Calculations on CaBe2Ge2-type TbIr2Si2 with r2SCAN yield a formation energy of -1.16 eV per atom.
With r²SCAN+rVV10, we obtain for CsLa2AgTe4 [P21/c, No. 14] a net magnetic moment of 0.00 μB per atom.
With r²SCAN+rVV10, we obtain for TiNb2S6 [P-3m1, No. 164] a largest atomic moment of 0.42 μB, a magnetisation of 0.00 T, a size of the spin polarisation at Fermi level of 0.00 % and a lead of parallel spins over the best other order of -7 meV per magnetic atom.
Calculations on hydrogen silsesquioxane [R-3m, No. 166] with r²SCAN+D4 yield an exfoliation energy of 13.3 meV/Å² and an exfoliation energy without the dispersion term of 4.3 meV/Å².
With r²SCAN+rVV10, we obtain for Ti12GeW2O32 [Fmmm, No. 69] a bulk modulus of 211 GPa.
With G0W0 from r²SCAN, we obtain for AlRhBr2Cl4 [C2/c, No. 15] (start: r²SCAN) a least direct gap by G0W0 from r2SCAN of 3.58 eV and an excess of the least direct gap over the band gap by G0W0 from r2SCAN of 0.02 eV.
Calculations on Hf2Pt2Cu2InAl [P-4m2] with r2SCAN yield a net magnetic moment of 0.00 μB per atom.
With r²SCAN+U, we obtain for the (0001) surface of MnZr(BO3)2 [R-3] an ionization potential of 5.03 eV.
Calculations on ordered GaTe0.5Se0.5 [R3m, No. 160] with r2SCAN yield a bulk modulus of 20 GPa.
With r2SCAN, we obtain for marcasite nickel pernitride a theoretical band gap of 0.00 eV.
Calculations on Li15Au4 [I-43d, No. 220] with r2SCAN yield a shear modulus of 13 GPa and a Young's modulus of 35 GPa.
With r²SCAN+rVV10, we obtain for ThCo [I41/amd] a bulk modulus of 107 GPa.
With r2SCAN, we obtain for Zr3Sb2N2 [R-3m] a bulk modulus of 54 GPa.
With r2SCAN, we obtain for Sn2GeO4 [P42/mbc, No. 135] a shear modulus of 17 GPa and a Young's modulus of 47 GPa.
Calculations on Be2B2O5 [P21, No. 4] with HSEsol yield a formation energy of -2.74 eV per atom.
Calculations on Th3MnSi5 [Fdd2, No. 43] with r2SCAN yield a volume of 20.6 Å³ per atom.
With r²SCAN+rVV10, we obtain for Hf4Ta12InSe7 [P4mm, No. 99] a volume of 19.3 Å³ per atom.
With r2SCAN, we obtain for the strontium fluoroberyllate (201) surface [Cmcm, No. 63] a surface energy of 0.51 J/m².
With r2SCAN, we obtain for WAs2O7 [P1, No. 1] a density of 5.18 g/cm³, an energy above competing phases of 85 meV/atom and a cohesive energy of 4.94 eV/atom.
With HSE06, we obtain for pyrochlore yttrium dititanate [Fd-3m, No. 227] a theoretical least direct gap of 4.52 eV and a theoretical band gap with spin-orbit coupling of 4.50 eV.
Calculations on BaHfAlP3 [Cmcm, No. 63] with r²SCANh yield a formation energy of -1.19 eV per atom.
Calculations on Sc3As2Se [Immm, No. 71] with r2SCAN yield a net magnetic moment of 0.00 μB per atom.
Calculations on the ZnScInSnO6 (01-12) surface [R3, No. 146] with r2SCAN (remark: may be polar) yield a surface energy of 1.43 J/m².
Calculations on a Ca-for-La substitution in CsLaCdTe3 [Cmcm, No. 63] with the study of a defect (r²SCAN, against HSE06's band edges, with one trapped carrier's self-interaction removed) yield a defect's formation energy in mid-gap, under the growth that favours it of -0.10 eV, a peak of the defect's emission of 1.10 eV and a defect's classical barrier to capture of 0.36 eV.